formula, symmetry, case, functional, remark, result
Hf1 O6 Pb2 Sn1, Pmm2, -, MACE-MPA-0 (machine-learned potential), without LO-TO splitting, highest zone-center phonon frequency 678 cm⁻¹
CuAl2-type Zr₂Rh, -, -, r²SCAN, -, volume 19.9 Å³ per atom
Co3 Ge4 Ni1, R3, -0.8% biaxial strain in the (0001) plane, PET-OMAD-S (machine-learned potential), -, volume 11.9 Å³ per atom
CoAg2Cu, P2/m, -, EAM (force field), -, shear modulus (Hill average) 42.83 GPa; Young's modulus (Hill average) 116.2 GPa; Poisson's ratio (Hill average) 0.357; longitudinal speed of sound in a polycrystal 4.472 km/s; transverse speed of sound in a polycrystal 2.110 km/s; elastic Debye temperature 289.3 K